We ran PET-OMat-S (machine-learned potential) on orthorhombic TiVW2N2 in #21 and found that its speed of sound (shear waves, polycrystal) is 2.673 km/s and its elastic Debye temperature θ_D is 391.4 K.
When Ag3Cl2Br in Immm is calculated with GFN1-xTB (tight binding), the speed of sound (shear waves, polycrystal) is 1.139 km/s and the elastic Debye temperature θ_D is 135.9 K.
When trigonal TiCuAl in #156 is calculated with GGA-PBE (remark: doubtful), the speed of sound (shear waves, polycrystal) is 2.819 km/s and the elastic Debye temperature θ_D is 381.6 K.
When monoclinic magnesium hafnate in #12 is calculated with GGA-PBE, the speed of sound (shear waves, polycrystal) is 2.461 km/s and the elastic Debye temperature θ_D is 348.4 K.
We ran r²SCAN on trigonal In2GaP2Sb in #156 and found that its speed of sound (shear waves, polycrystal) is 2.630 km/s and its elastic Debye temperature θ_D is 291.3 K.
When hexagonal lead selenide in #194 is calculated with rev-vdW-DF2, the speed of sound (shear waves, polycrystal) is 1.703 km/s and the elastic Debye temperature θ_D is 182.7 K. As measured, PbSe (NaCl type, Fm-3m) has a transverse speed of sound of 1.76 km/s. As measured, PbSe (rock-salt, Fm-3m) has a Debye temperature of 141 K.
We ran r²SCAN on GeSi3 in Cmcm and found that its speed of sound (shear waves, polycrystal) is 4.591 km/s and its elastic Debye temperature θ_D is 550.0 K.
When Ti2GaAl in Cmmm is calculated with GGA-PBEsol, the speed of sound (shear waves, polycrystal) is 3.779 km/s and the elastic Debye temperature θ_D is 501.9 K.